Simulation summary

harmonic transition-state theory on r2SCAN+rVV10//rev-vdW-DF2 gives the CHCHCHCHC + O → CCHCHCHC + OH reaction with all species adsorbed on Ru(10-11) (remark: the same calculation in rev-vdW-DF2 missed its lab check on barriers) a log10(k<sub>f</sub>/s⁻¹) at 200 °C, per site at unit coverages of -1.0, a log10(k<sub>f</sub>/s⁻¹) at 300 °C, per site at unit coverages of 1.5, a log10(k<sub>f</sub>/s⁻¹) at 400 °C, per site at unit coverages of 3.2 and a log10 of the reverse rate constant in s⁻¹ at 300 °C, per site at unit coverages of 3.4.